Zn2SnO4 (space group P4122), C on Zn's site, on the 4a site with 6 O neighbours at a mean 2.13 Å | r2SCAN (remark: this charge state isn't settled) | distance from the C atom to its nearest neighbour, O (charge +1) 1.27 Å | displacement of the C atom from the lattice site (charge +1) 1.14 Å
ceria (CeO₂), Cᵢ center | DD-RSH-CAM (remark: this charge state isn't settled) | distance from the C atom to its nearest neighbour, O (charge +4) 1.26 Å | distance from the C atom to its nearest neighbour, O (charge +3) 1.26 Å | distance from the C atom to its nearest neighbour, O (charge 0) 1.31 Å
WO3 (space group P21/c), C on W's site | r2SCAN | distance from the C atom to its nearest neighbour, O (charge +2) 1.27 Å | displacement of the C atom from the lattice site (charge +2) 1.52 Å | distance from the C atom to its nearest neighbour, O (charge -2) 1.27 Å | displacement of the C atom from the lattice site (charge -2) 1.24 Å
wurtzite ZnO (space group P6₃mc, hexagonal), C_Zn center | DD-RSH-CAM | distance from the C atom to its nearest neighbour, O (charge +2) 1.28 Å | displacement of the C atom from the lattice site (charge +2) 0.64 Å